Simulation summary

crystal	symmetry	case	functional	remark	result
polar orthorhombic (Pca21) ZrO2 with Sr on 3.12% of the cation sites and compensating vacancies on 1.56% of the O sites	-	(001) film at -3% biaxial strain, one quasi-random Zr31SrO63 cell, uniform polarization reversal with oxygen crossing the cation planes, through Pbcm	r2SCAN+rVV10	this method missed its lab check; real films switch at far lower fields	intrinsic coercive field from the path's steepest slope (forward) 14.7 MV/cm; intrinsic coercive field from the path's steepest slope (backward) 17.5 MV/cm
wurtzite AlN with Mg on 25% of the cation sites and Ta on 12.5% of the cation sites	-	stress-free, one quasi-random Al30Mg12Ta6N48 cell	r2SCAN+rVV10	-	mean Bader charge of Al 2.49 e; mean Bader charge of Ta 2.51 e; mean Bader charge of Mg 1.70 e; mean Bader charge of N -2.30 e
Ti-alloyed polar Pca2₁ ZrO2 with Ti on 6.25% of cation sites	-	(001) film at +1% biaxial strain, one quasi-random Zr30Ti2O64 cell, single domain, axis 1 the long one and 3 along the polarization as counted from fluorite	DFT (LDA)	not checked against measurements	elastic constant C11 304 GPa; elastic constant C22 365 GPa; elastic constant C33 344 GPa; elastic constant C23 108 GPa; elastic constant C13 83 GPa; elastic constant C12 104 GPa
hydroxylated m-HfO2(-111) slab with 2.3 singly coordinated and 2.3 bridge-bonded OH groups per nm² of surface	-	surface O atom (bonded to 2 Hf, and to Hf of the adsorbate; accepting an H bond from O; 0.6 Å below the adsorbate-free surface's top heavy atom) beside intact adsorbed HfBr4, coverage 0.76 per nm²	r2SCAN ΔSCF on r2SCAN+rVV10 geometries	its lab check passed, but had no case like this; at best metastable, as a reacted form is lower; a bond of the surface opens	core-level O 1s binding energy (from the vacuum level of the adsorbate-free surface, calibrated to one measured line) 535.58 eV; core-level O 1s binding-energy shift (relative to the substrate's own line) 0.38 eV; initial-state part of the O 1s shift (relative to the substrate's own line) 0.35 eV; final-state (screening) part of the O 1s shift (relative to the substrate's own line) 0.03 eV
Os2Al3 intermetallic	I4/mmm, no. 139	jump of one host Os atom into a neighboring Os vacancy, 3.03 Å jump with fractional vector 0, 0, 0.21	RPBE + a wind-force scattering model	the same calculation in r2SCAN missed its lab check; its sign is often wrong in transition metals	electron-wind coefficient K, the wind's effective charge times the resistivity (negative if pushed along the electron flow) (current along the jump) -227 μΩ cm
F_O defect in a-In-Ga-O (In/Ga = 1/5)	-	at an O site originally bonded to Ga at 1.85 Å, Ga at 1.90 Å, Ga at 1.91 Å	DFT-r2SCAN	a learned potential made the glass; not checked against measurements; one site in one model	reaction energy of filling the O vacancy (negative if favourable) (from ½F2, charge 0 when empty and +1 when filled, Fermi level at the conduction band minimum) -4.12 eV; reaction energy of filling the O vacancy (negative if favourable) (from ½F2, charge +2 when empty and +1 when filled, Fermi level at the conduction band minimum) -4.18 eV
Cl at the coincidence interface of Mo(110) with Si-terminated 3C-SiC(111)	-	most stable site, one solute atom per 0.84 nm², matched at 6:5 surface cells, rotated by 19.5°, SiC strained by 2.3% and 0.2%	DFT-r2SCAN	an idealized interface, with no sites tried inside the SiC	shortest Cl-Mo distance from the solute 2.43 Å; shortest Cl-Si distance from the solute 2.84 Å; shortest Cl-C distance from the solute 3.11 Å; Bader charge of the Cl solute -0.76 e; Hirshfeld magnetic moment of the Cl solute 0.00 μB; Voronoi volume of the Cl solute 17.2 Å³
gaseous (CH2SiH2)3⁺	-	doublet, cation of: 1,3,5-trisilacyclohexane	ωB97X-D3(BJ)	-	shortest C-H bond length 1.099 Å; longest C-H bond length 1.105 Å; shortest C-Si bond length 1.829 Å; longest C-Si bond length 1.974 Å; shortest Si-H bond length 1.475 Å; longest Si-H bond length 1.497 Å
hybrid organosilica glass (SiCOH) with CH2 substituted for one in four bridging oxygens (simulation cell Si32C16O48H32)	-	reaction Si-O + H2 → Si-H + H-O of one molecule with one Si-O bond, at one 1.62 Å bond picked for a low product, with the attacked Si bonded to 4 O, and the leaving O to 2 Si at an angle of 162° to the bond	rev-vdW-DF2 on r2SCAN+rVV10 geometries	barely checked against measurements; the glass is a bond-switching model; probably about 0.2 eV too low, to judge by coupled cluster on molecules	transition-state energy (relative to the free gas and the empty glass) 2.24 eV; activation barrier (from the molecule's lowest state beside the bond) 2.32 eV
benzene adsorbed on Si(100)-(2×1), with one OH and one H on each dimer, and every OH on the same side of the row	-	coverage 0.85 per nm², intact	r2SCAN+rVV10	-	deformation energy of the surface 0.05 eV; deformation energy of the adsorbate 0.00 eV; interaction energy of the deformed adsorbate and surface -0.46 eV; nonlocal dispersion term of the adsorption energy -0.21 eV
isolated slab with 2 metal-atom layers built from bulk non-polar Pbcn Hf0.5Zr0.5O2 in the (100) orientation	-	indexed on a 4.9 × 5.7 × 5.2 Å cell, Hf and Zr in alternate planes, bare	PBEsol on r2SCAN+rVV10 geometries	not checked against measurements; the film left that phase as it relaxed, and what it became depends on the search	excess energy per surface area (mean of both faces, relative to the crystal) 1.223 J/m²; energy relative to the bulk monoclinic (P21/c) phase 1278.4 meV per cation; magnitude of the difference between its faces' vacuum levels 0.00 eV
OH⁻ attack on SiH(GeH3)2–H (molecular model of SiGe) in water with rupture of the Si–H bond	-	3 further explicit waters, etchant at 1 mol/L, associative path	PBE0-D3(BJ)/SMD//B3LYP-D4	this method missed its lab check; the change with temperature is unreliable	log10 of the Eyring rate per bond in s⁻¹ (80 °C, 1 mol/L of etchant) 0.9
the gas-phase dissociation MoO2Cl2(OMe2) → MoOCl2(OMe2) + O	-	-	r2SCAN-D4//ωB97X-D3(BJ)	not checked against measurements	bond dissociation energy at 0 K 6.03 eV
the gas-phase reaction WO(NMe2)4 → W(O)H(NMe2)3 + MeN=CH2	-	-	transition-state theory on PBE0-D3(BJ)	not checked against measurements	log10 of the high-pressure rate constant in s⁻¹ (200 °C) -6.7; log10 of the high-pressure rate constant in s⁻¹ (300 °C) -3.4; log10 of the high-pressure rate constant in s⁻¹ (400 °C) -1.0
a-In-Ga-Zn-O (In:Ga:Zn = 1:4:1) containing an H_i defect	-	charge 0, with H bonded to Zn at 1.75 Å, Ga at 2.13 Å, and 2.22 Å from the nearest O	DFT-r2SCAN	a learned potential made the glass	Bader charge of H -0.12 e
gas-phase ion-pair formation e⁻ + BCl2(NMe3) → BCl(NMe3)⁺ + Cl⁻ + e⁻	-	-	ωB97M-V//ωB97X-D3(BJ)	not checked against measurements	thermochemical threshold energy at 0 K 6.77 eV
the gas-phase ion-pair formation e⁻ + AlH3(NEtMe2) → AlH3⁻ + NEtMe2⁺ + e⁻	-	-	ωB97M-V//ωB97X-D3(BJ)	not checked against measurements	thermochemical threshold energy at 0 K 8.68 eV
gaseous Mo(CO)5(PMe3)⁻	-	doublet, anion of: pentacarbonyl(trimethylphosphine)molybdenum	ωB97X-D3(BJ)	more diffuse functions might bind the anion more; the ion is at best metastable	highest Hirshfeld spin population on one carbonyl ligand 0.23; Hirshfeld spin population on the trimethylphosphine ligand 0.14
LaPt2B2C	I4/mmm	r2SCAN structure	LAK + Boltzmann transport with a constant mean free path	the same calculation in r2SCAN missed its lab check	ordinary weak-field Hall coefficient at 295 K (negative if electron-like) (field along a) -1.86 ×10⁻¹⁰ m³/C; ordinary weak-field Hall coefficient at 295 K (negative if electron-like) (field along c) -3.08 ×10⁻¹⁰ m³/C; ordinary weak-field Hall coefficient at 295 K (negative if electron-like) (averaged over directions) -2.27 ×10⁻¹⁰ m³/C
[Ru(C9H6NO)(H2O)4]²⁺(aq)	-	octahedral, doublet, ligand bound by 1 phenolic O and 1 ring N; ligand, in any protonation state: 8-hydroxyquinolinate	B3LYP-D4/C-PCM with no outer waters	-	bond length from Ru to the ligand's phenolic O 1.943 Å; bond length from Ru to the ligand's ring N 2.035 Å; shortest bond length from Ru to water 2.061 Å; longest bond length from Ru to water 2.151 Å
fluorinated bixbyite In2O3(111), with 3.4 F per nm²	-	ligand transfer F* + Al(CH3)3 → CH3* + AlF(CH3)2, which hands CH3 to a top In atom (originally bonded to 3 O and 3 F), 1.78 nm² cell	HSE06-D3(BJ)//r2SCAN+rVV10	r2SCAN+rVV10 missed its lab check on barriers; a higher saddle may lie on the way	activation barrier (from the adsorbed state) 1.15 eV; transition-state energy (relative to the separated reactants) -0.66 eV; reverse barrier (from the adsorbed products) 2.10 eV; overall barrier (largest rise from any state to a later one, desorption included) 2.57 eV
the reaction AlH(CH3)2* → Al(CH3)2* + H* on Al/Rh-terminated RhAl(110)	-	-	r2SCAN+rVV10//rev-vdW-DF2	the same calculation in rev-vdW-DF2 missed its lab check; a bond is so stretched that an adsorbate may be little more than its pieces	activation barrier from the adsorbed reactant 0.05 eV
InGaZnO4 in a low-density amorphous state at 4.75 g/cm³	-	Ga atom (bonded to 4 O; 3.18 Å from the defect) at an O vacancy holding two H (charge +2; as one H on metal and a hydroxyl; the missing O was bonded to 2 In, 1 Ga and 1 Zn; nearest metals Ga at 1.9 Å, In at 2.2 Å, In at 2.6 Å, Zn at 2.6 Å and Zn at 3.5 Å)	DFT-r2SCAN	not checked against measurements; a learned potential made the glass; without the cell's charged background, about 0.2 eV higher per unit of positive charge; with the core hole its sign may differ	initial-state Ga 1s binding-energy shift (relative to its element's mean in the defect-free film) 0.33 eV; initial-state Ga 1s binding-energy shift (relative to the same atom without the defect) 0.09 eV
α-Al2O3	R-3c	interstitial Co, net spin 2 μB at charge +1 and 1 μB at charge 0	DD-r2SCAN	one charge is never the lowest (negative U); such values missed their lab check	relaxation energy (charge +1, from the geometry of charge 0) 2.72 eV; Huang Rhys factor (charge +1, from the geometry of charge 0) 68; effective phonon energy (charge +1, along the +1/0 configuration coordinate) 36 meV; effective phonon energy (charge 0, along the +1/0 configuration coordinate) 31 meV; emission width at 0 K (hole capture at charge 0) 0.73 eV